Simulation summary

* Rh3Mg2In (space group P-3m1): DFT-PBEsol bulk modulus B 147 GPa
* TaTi₂N₃ (space group P6₃mc): MACE-MPA-0 (machine-learned potential) bulk modulus B 225 GPa
* RhF₃ (space group R3̄c): DFT (r2SCAN) bulk modulus B 69 GPa
* ScAgHfS4 (space group Imma): DFT-PBEsol bulk modulus B 81 GPa
* ScAgSSe (space group R3m): DFT-PBEsol bulk modulus B 73 GPa
* Ta₂TiIr (space group Fm3̄m): PET-MAD-S 1.6 (machine-learned potential) bulk modulus B 195 GPa
* Pb₃ZnSe₂Te₂ (space group Amm2): DFT (LDA) bulk modulus B 42 GPa
* HfZrIn (space group P6₃/mmc): DFT-PBEsol bulk modulus B 112 GPa